First-principles data

| Compound | Symmetry | System | Theory | Remark | Result |
|---|---|---|---|---|---|
| organosilicate glass (SiCOH) with CH3/Si = 2/3 (Si₂₇C₁₈O₄₅H₅₄ model) | - | reaction Si-O + CH3OH → Si-OCH3 + H-O of one molecule with one Si-O bond, at one 1.63 Å bond picked for a low transition state and for a low product, with the attacked Si bonded to 4 O, and the leaving O to 2 Si at an angle of 126° to the bond | PBE0-D3(BJ) on r2SCAN+rVV10 geometries | not checked against measurements; the glass is a bond-switching model | initial-state energy (molecule next to the bond) referenced to the free gas and the bare glass -0.49 eV |
| aqueous [Ru(CH2N5)(H2O)5]⁺ | - | octahedral, singlet, ligand bound by 1 ring N; ligand, in any protonation state: 5-aminotetrazolate | B3LYP-D4/C-PCM with 12 explicit outer waters | - | average Ru–N(ring) bond length 2.014 Å; mean ruthenium–oxygen distance for inner-sphere water ligands 2.161 Å; total number of HBs donated to the outer solvating waters 9; number of hydrogen bonds donated to the solute by outer-shell water molecules 8 |
| non-crystalline InGaZnO₄ | - | In atom (bonded to 5 O at 2.05 to 2.24 Å), defect-free, quenched sample 1 | LAK on r2SCAN geometries | such values missed their lab check, which had only other elements; a learned potential made the glass | ¹¹⁵In nuclear quadrupole coupling constant (C_Q) 248 MHz |
| gaseous Sn(O)H | - | name: hydridooxotin | B2GP-PLYP-D3(BJ)//ωB97X-D3(BJ) | not checked against measurements | vertical IP 9.52 eV; adiabatic ionization energy (rearranged cation) 4.53 eV; EA_vert 2.45 eV; EA_adiab 2.53 eV; vertical detachment energy (VDE) of the anion 2.66 eV |
| amorphous SiO₂ bearing 4.1 OH groups per square nanometer | - | O atom (in a molecule with no bond to the surface; bonded to C; accepting 2 H bonds from O) of intact adsorbed MeCHO, coverage 0.69 per nm² | HSE06 ΔSCF on r2SCAN+rVV10 geometries | not checked against measurements; one small patch, and a learned potential made the glass; the surface is metastable, as it has a lower form; at best metastable, as a reacted form is lower; less sure, as electrons probably drifted into a level that the hole pulls down | core-level O 1s binding-energy shift (relative to O bonded to C in gaseous MeCHO) 0.59 eV |
| monoclinic ZrO₂ (P21/c) alloyed with La and Ta at 6.25% and 6.25% of the metal sites, respectively | - | clamped to the polar phase's (001) plane at 0% biaxial strain, in its own lowest orientation, one quasi-random Zr28La2Ta2O64 cell | r2SCAN+rVV10 | - | average Born effective charge of La 4.35 e; average Born effective charge of Zr 5.32 e; average Born effective charge of Ta 6.34 e; average Born effective charge of O -2.66 e |
| indium gallium oxide (amorphous, 1 In per 5 Ga) | - | O atom (neighbours Ga at 1.86 Å (which has 4 O), Ga at 1.90 Å (4 O), In at 2.10 Å (5 O); 2.21 Å from the defect) at an O vacancy holding one H (charge +1; as H on metal; the missing O was bonded to 3 Ga; nearest metals Ga at 1.9 Å, Ga at 2.1 Å, Ga at 2.3 Å, In at 3.0 Å and Ga at 3.4 Å) | r²SCAN | not checked against measurements; a learned potential made the glass; without the cell's charged background, about 0.2 eV higher per unit of positive charge; with the core hole its sign may differ | initial-state O 1s binding energy relative to the average for oxygen in the defect-free film 0.70 eV; initial-state ΔBE(O 1s) vs. the same atom without the defect 0.68 eV |
| dissociation of TaCl₂Br₂⁻ into TaClBr₂ and Cl⁻ in the gas phase | - | - | ωB97M-V//ωB97X-D3(BJ) | not checked against measurements; a ground state's spin is unsure | dissociation energy at 0 K 2.94 eV |
| Cs + Cs system (two neutral atoms in free space) | - | lowest electronic state found, relative to the separate atoms | scalar-relativistic CCSD(T) | not checked against measurements | interaction energy ΔE_int at 2.6 Å 2.977 eV; interaction energy ΔE_int at 2.8 Å 1.652 eV; interaction energy ΔE_int at 3 Å 0.895 eV; interaction energy ΔE_int at 3.25 Å 0.362 eV; interaction energy ΔE_int at 3.5 Å 0.103 eV; interaction energy ΔE_int at 3.75 Å -0.097 eV |
| amorphous Si₃N₄, surface groups: 4.3 NH₂/nm² + 4.3 NH/nm² | - | reaction N-H* + PCl3 → N-PCl2* + HCl, 1.16 nm² cell, gas at 10 Pa | transition-state theory on HSE06-D3(BJ)//r2SCAN+rVV10 | r2SCAN+rVV10 missed its lab check on sticking probabilities; its edge-sharing tetrahedra may be unusually reactive; one patch of a glass that a learned potential made; the adsorbed by-product has given its proton to another atom; the adsorbed molecule has a nearly broken bond; the slab has a lower form | log10 of the site-normalised net rate (s⁻¹) at 150 °C, parallel reactions not considered 4.3; log10 of the site-normalised net rate (s⁻¹) at 250 °C, parallel reactions not considered 4.1; log10 of the site-normalised net rate (s⁻¹) at 350 °C, parallel reactions not considered 3.7; log10 of the site-normalised net rate (s⁻¹) at 450 °C, parallel reactions not considered 3.2 |
| gas-phase dissociative ionization e⁻ + CoCp(C2H4)2 → CoCp(C2H4)⁺ + C2H4 + 2 e⁻ | - | - | r2SCAN-D4//ωB97X-D3(BJ) | not checked against measurements; the double hybrid and the other functionals disagree | reaction threshold energy from thermochemistry at 0 K 7.98 eV |
| interstitial H in amorphous In-Ga-Zn oxide (In:Ga:Zn = 5:1:6) | - | 162-atom sample no. 6 | r2SCAN + transition-state theory | a learned potential made the glass; the activation energy is too high, to judge by measurements | log10 diffusion coefficient (cm²/s) of the defect with charge +1 at T = 100 °C -15.4; log10 diffusion coefficient (cm²/s) of the defect with charge +1 at T = 200 °C -12.4; log10 diffusion coefficient (cm²/s) of the defect with charge +1 at T = 300 °C -10.5; log10 diffusion coefficient (cm²/s) of the defect with charge +1 at T = 400 °C -9.1 |
| diamond cubic Si | - | pair made of substitutional Zn and interstitial F, charge +1, spin 1, about Cs symmetry, nucleus: Si with 3 Si at 2.32 to 2.34 Å and 1 Zn at 2.42 Å, 4.2 Å from the atom with the most spin, mean of 2 alike | DD-PBE0 on HSE06 geometries | the ground state is unsure; not fully relaxed; sensitive to the k-mesh; the isotropic part lacks core polarization | ²⁹Si isotropic hyperfine coupling constant -15.5 MHz; ²⁹Si anisotropic HFCC A_aniso (A∥ = A_iso + 2A_aniso) -13.0 MHz |
| wurtzite AlN with Be on 12.5% of the cation sites and Ti on 12.5% of the cation sites | - | stress-free, one quasi-random Al36Be6Ti6N48 cell | DFT-LDA | - | clamped static relative permittivity perpendicular to the c axis 9.83; low-frequency dielectric constant for E ∥ c, clamped cell 13.62 |
| isolated system of one neutral helium atom and one neutral tin atom | - | lowest electronic state found, spin-unrestricted | scalar-relativistic r2SCAN | - | expectation value of S² at a separation of 1.4 Å 2.01; expectation value of S² at a separation of 1.5 Å 2.01; expectation value of S² at a separation of 1.6 Å 2.01; expectation value of S² at a separation of 1.8 Å 2.01; expectation value of S² at a separation of 2 Å 2.01; expectation value of S² at a separation of 2.2 Å 2.01 |
| AuIn₂ | Fm3̄m, No. 225 | - | TASK | not checked against measurements | spin-summed Fermi surface area 27.5 Å⁻²; average carrier speed at the Fermi level 13.8 ×10⁵ m/s; density of states at the Fermi level 0.309 states/(eV atom) |